Simulation summary

Q: What does r2SCAN+rVV10 give for a neutral N atom on Si's site in 3C-SiC(001)-2×1:H (in-plane supercell area 1.52 nm²) (remark: this method missed its lab check; the dopant has lost some of that site's bonds)?
A: The ΔE_seg(9→1), site H lost to the gas phase as ½ H2, negative = favourable is -3.82 eV.